Computed values

CsPb2Cl5 (Immm)
functional: DFT (r2SCAN)
formation energy: -1.6 eV atom⁻¹

Hf3Zr3Ga2O2 (Cm)
functional: hybrid DFT (HSE06)
formation energy: -1.4 eV atom⁻¹

FeCoGa2 (P4/mmm)
functional: DFT (r2SCAN)
DOS near EF (about ±0.4 eV): 0.740 states/eV per atom
spin polarization ratio near the Fermi energy: -40.01 %
maximum atom-resolved spin moment: 2.364 Bohr magnetons

Ba3Pd2Ga2 (Immm), (1 0 0) facet, 6.5-Å-thick slab
functional: PET-MAD-S 1.6 (machine-learned potential)
surface energy: 0.7 J/m2

fcc Cu, point defect Sn_Cu, on 1 of 27 sublattice sites
functional: hybrid DFT (HSE06)
DOS near EF (about ±0.4 eV): 0.253 states/eV per atom

MoRhP (Pnma), (010) surface, 3.9 Å film
functional: DFT-PBEsol
DOS near EF (about ±0.2 eV): 1.200 states/eV per atom

La2AuAl6Ge4 (R-3m), (10-11) facet, 7.3-Å-thick slab
functional: DFT (r2SCAN)
nearest-neighbor distance averaged over all atoms: 2.579 Å
slab thickness between the outermost nuclei: 6.476 Å
smallest interatomic separation: 2.434 Å

keithconnite (Pd20Te7)
functional: DFT (LDA)
DOS near EF (about ±0.4 eV): 0.457 states/eV per atom

Pb3CdS2Se2 (R-3m)
functional: hybrid DFT (HSE06)
unit cell dimension a: 4.197 Å
c-axis length: 41.20 Å
ρ: 7.577 g/cm³
nearest-neighbor distance averaged over all atoms: 2.943 Å
smallest interatomic separation: 2.810 Å

Ba2SrB2O6 (C2/m)
functional: N12
me*: 0.66 mₑ

NaCuBrI (P3m1), (11-20) facet, 10.8-Å-thick slab
functional: HISS
remark: doubtful: it includes the strain energy of another functional's geometry
surface energy: 0.1 J/m2

Hf4Nb2TiC7 (Imm2), substitutional vanadium impurity at the niobium site (site 1 of 2), on 1 of 4 sublattice sites
functional: r2SCAN+SOC
DOS near EF (about ±0.4 eV): 0.254 states/eV per atom